(0001) face of beta-Si3N4 carrying 6.0 NH2 and 6.0 NH groups per square nanometer, etch step (*N)2(*NH)SiF + HF(g) → (*N)2SiF2···*NH2 (HF adding across the Si-N back bond (to *NH); biaxially strained by +4%), simulation box with 1.62 nm² in-plane area | RPBE//r²SCAN+rVV10 (remark: not checked against measurements) | pre-reaction adsorption energy (negative = favorable) -0.51 eV
OH/H-terminated Ge(100)-(2×1) (one of each per dimer, all OH on one side of the row), etch step (*Ge)2(*GeH)Ge(OH) + HF(g) → (*Ge)2(*GeH)GeF + H2O(g) (HF replacing OH), at the Ge (initially O 1.80 Å, Ge 2.44/2.45/2.52 Å) where the 1.80 Å bond breaks, 1.28 nm² cell area | HSE06-D3(BJ)//r²SCAN+rVV10 with a CCSD(T) cluster correction (remark: not checked against measurements) | pre-reaction adsorption energy (negative = favorable) -0.67 eV | net energy change from isolated reactants to isolated products -0.19 eV | energy of reaction from infinitely separated reactants to surface-bound products prior to desorption -0.70 eV | E_des of the gaseous product 0.51 eV
a-HfO2 surface, F surface density 6.7 nm⁻², ligand transfer F* + SiCl(CH3)3 → Cl* + SiF(CH3)3, which hands Cl to a top Hf atom (originally bonded to 5 F and 1 O), periodic surface cell, 1.19 nm² in area | ωB97M-V//r²SCAN+rVV10 (remark: not checked against measurements; one patch of a glass that a learned potential made; the surface is metastable, as it has a lower form) | pre-reaction adsorption energy, negative for a bound state -0.88 eV | energy of reaction between the separated reactants and the separated products -0.16 eV | energy change from the separated reactants to the products as adsorbed, desorption not included -0.91 eV | energy change on desorption of the gaseous product 0.75 eV
bare GaAs(001)c(4×4)α slab, reaction H2O(g) → OH* + H* (dissociative adsorption; OH goes to the Ga atom and H to the As atom) at the two atoms of one dimer (bare Ga and bare As), central dimer of the block, 1.28 nm² surface cell | RPBE//r²SCAN+rVV10 (remark: not checked against measurements) | adsorption energy prior to reaction, negative for binding -0.26 eV | energy change on going from the separated reactants to the product 0.15 eV
(2×1)-reconstructed Si(100) carrying one Cl on every dimer atom, etch step (*Si)2(*SiCl)SiCl + Cl(g) → (*Si)2SiCl2 + *SiCl• (Cl• breaking the Si-Si dimer bond; biaxially strained by -2%), periodic surface cell, 1.14 nm² in area | r²SCAN+rVV10 (remark: not checked against measurements; without the halogen atom's spin-orbit coupling) | pre-reaction adsorption energy, negative for a bound state -0.30 eV | energy change from the separated reactants to the product -1.38 eV
AlN(0001), with three F for every four top Al atoms, etch step *AlF + HF(g) → *AlF-F + H (on 1 N) (HF splitting its H-F bond), at a site with one Al that starts bonded to F at 1.67, N at 1.91, N at 1.93 and N at 1.93 Å, 1.00 nm² cell | rev-vdW-DF2//r²SCAN+rVV10 (remark: not checked against measurements; the polar slab has an unscreened field) | pre-reaction adsorption energy (negative = favorable) -1.30 eV | E_rxn (product minus isolated reactants) -0.82 eV
clean α-quartz SiO2(0001) with siloxane-bridge termination, etch step (*O)SiF3 + HF(g) → *OH + SiF4(g) (HF breaking the last Si-O back bond; once the site has reacted with 3 HF), simulation box with 1.44 nm² in-plane area | HSE06-D3(BJ)//r²SCAN+rVV10 with a CCSD(T) cluster correction (remark: not checked against measurements) | pre-reaction adsorption energy (negative = favorable) -0.20 eV | net energy change from isolated reactants to isolated products -0.13 eV | energy of reaction from infinitely separated reactants to surface-bound products prior to desorption -0.43 eV | E_des of the gaseous product 0.30 eV
hydroxylated m-ZrO2(-111) (4.5 bridging OH nm⁻²), reaction O-H* + AlEt3 → O-AlEt2* + C2H6 (first ligand exchange), simulation box cross-sectional area: 1.33 nm2 | HSE06-D3(BJ)//r²SCAN+rVV10 (remark: not checked against measurements; includes a rearrangement of the surface) | adsorption energy prior to reaction (negative values indicate binding) -2.40 eV
LaF3 (0001) surface, ligand transfer F* + B(OCH3)3 → OCH3* + BF(OCH3)2, which hands OCH3 to a top La atom (originally bonded to 9 F), periodic surface cell, 1.33 nm² in area | rev-vdW-DF2//r²SCAN+rVV10 (remark: not checked against measurements) | pre-reaction adsorption energy, negative for a bound state -0.96 eV | energy change from the separated reactants to the products as adsorbed, desorption not included -0.57 eV
hydroxylated α-Al2O3 substrate, (0001) face, bridging OH site density 15.3 nm⁻², reaction Co(CO)3(NO) → Co(CO)2(NO)* + CO (neutral ligand's displacement), slab model with a 1.37 nm² lateral cell | RPBE//r²SCAN+rVV10 (remark: not checked against measurements) | adsorption energy prior to reaction, negative for binding 0.34 eV | E(separated products) − E(separated reactants) 1.24 eV | reaction energy for the lowest-energy site found, between separated reactants and separated products 1.24 eV | E_rxn with the gaseous product still adsorbed, relative to the separated reactants 1.32 eV | ΔE_des of the gaseous product -0.08 eV
hydroxylated wurtzite ZnO(10-10), with 3.0 terminal OH, 3.0 bridging OH and 3.0 H2O per nm², reaction O-H* + Hf(NMe2)4 → O-Hf(NMe2)3* + HNMe2 (first ligand exchange), 1.34 nm² cell | r²SCAN+rVV10 (remark: not checked against measurements) | adsorption energy prior to reaction, negative for binding -1.64 eV | E(separated products) − E(separated reactants) -1.68 eV | reaction energy for the lowest-energy site found, between separated reactants and separated products -1.74 eV | E_rxn with the gaseous product still adsorbed, relative to the separated reactants -1.77 eV
uncovered Co(0001) surface, reaction TaCl5 → TaCl4* + Cl* (dissociative adsorption), slab model with a 0.84 nm² lateral cell | RPBE//r²SCAN+rVV10 (remark: not checked against measurements) | adsorption energy prior to reaction, negative for binding -0.53 eV | energy change on going from the separated reactants to the product -0.76 eV | reaction energy relative to the separated reactants, product at the best site found -0.84 eV
ZnF2 (110) surface, ligand transfer F* + Sn(acac)2 → acac* + SnF(acac), which hands acac to a top Zn atom (originally bonded to 5 F), periodic surface cell, 1.65 nm² in area | rev-vdW-DF2//r²SCAN+rVV10 (remark: not checked against measurements) | pre-reaction adsorption energy, negative for a bound state -1.87 eV | energy of reaction between the separated reactants and the separated products -0.57 eV
amorphous GaF3, ligand transfer F* + Sn(acac)2 → acac* + SnF(acac), which hands acac to a top Ga atom (originally bonded to 5 F), 1.39 nm² cell | HSE06-D3(BJ)//r²SCAN+rVV10 (remark: not checked against measurements; one site of one small amorphous model) | pre-reaction adsorption energy, negative for a bound state -1.67 eV | energy of reaction between the separated reactants and the separated products -1.17 eV | energy change from the separated reactants to the products as adsorbed, desorption not included -2.13 eV | energy change on desorption of the gaseous product 0.97 eV
H-terminated InN(000-1), reaction SiH4(g) + H* → SiH3* + H2(g) (exchange with a surface group; the molecule's H atom bonds to the surface group's H atom, and the rest of the molecule stays on the surface) at a surface N atom, 3/4 ML H, 1.30 nm² supercell | rev-vdW-DF2//r²SCAN+rVV10 (remark: not checked against measurements) | adsorption energy prior to reaction, negative for binding -0.41 eV | E(separated products) − E(separated reactants) -0.35 eV | E_rxn with the gaseous product still adsorbed, relative to the separated reactants -0.44 eV | ΔE_des of the gaseous product 0.09 eV
4H-SiC(000-1), with one H on each top C atom, etch step (*Si)3CH + Cl(g) → (*Si)3C• + HCl(g) (Cl• taking H), 0.98 nm² cell | HSE06-D3(BJ)//r²SCAN+rVV10 (remark: not checked against measurements; its electronic state is in doubt; on the hexagonally stacked one of this polytype's two terraces; the gas has taken charge in one state, which semilocal DFT tends to put too low; without the halogen atom's spin-orbit coupling) | pre-reaction adsorption energy, negative for a bound state -0.79 eV